Calculated properties

Q: What does HSE06 give for a niobium-for-tantalum substitution (Nb_Ta) in La2TaIr3Si4 (No. 115) (1 in every 4 substituted)?
A: The ΔE_sub is -0.06 eV.

Q: What does HSE06 give for P substituting for Ge in SnGeSi6 (Pmm2) (1 in 4) (remark: doubtful)?
A: The ΔE_sub is 0.47 eV.

Q: What does r2SCAN+D3(BJ) give for an iodine-for-selenium substitution (I_Se) (site 1 of 4) in 4H(a)-tantalum(IV) selenide (1 in every 24 substituted)?
A: The ΔE_sub is 0.23 eV.

Q: What does optB88-vdW give for W substituting for Sc (next to 9 Ag and 1 Au) in Sc2AuAg3 (P4mm) (1 in 8) (remark: doubtful: it includes the strain energy of another functional's geometry)?
A: The ΔE_sub is 3.72 eV.

Q: What does PBEsol give for Se substituting for As in La2AsSb (R-3m) (1 in 7)?
A: The ΔE_sub is -1.34 eV.

Task: estimate the r2SCAN+D4 result for a bromine-for-selenium substitution (Br_Se) in MgCd5SeTe5 (No. 6) (1 in every 4 substituted).
Answer: ΔE_sub 0.82 eV

Task: estimate the PBEsol result for an iridium-for-cobalt substitution (Ir_Co) (site 2 of 4) in Co4Si5 (No. 11) (1 in every 16 substituted).
Answer: ΔE_sub -0.40 eV

Q: What does HSE06 give for an iron-for-tungsten substitution (Fe_W) (next to 3 Se and 3 Te) in TaW3Se6Te2 (No. 187) (1 in every 9 substituted) (remark: doubtful: it includes the strain energy of another functional's geometry)?
A: The ΔE_sub is 1.94 eV.

Task: estimate the HSE06 result for a ruthenium-for-silicon substitution (Ru_Si) in chalcopyrite zinc silicon diarsenide (1 in every 8 substituted) (remark: doubtful: it includes the strain energy of another functional's geometry).
Answer: ΔE_sub 1.28 eV

Task: estimate the PET-MAD-S 1.6 (machine-learned potential) result for Zn substituting for Na in NaTlO2 (I41/amd) (1 in 8).
Answer: ΔE_sub 0.48 eV

Task: estimate the r2SCAN result for a silicon-for-aluminum substitution (Si_Al) in In2CrAlO6 (No. 146) (1 in every 4 substituted).
Answer: ΔE_sub 2.84 eV

Q: What does PET-MAD-S 1.6 (machine-learned potential) give for a lithium-for-palladium substitution (Li_Pd) in FeCoPd2P2 (No. 115) (1 in every 8 substituted)?
A: The ΔE_sub is -0.31 eV.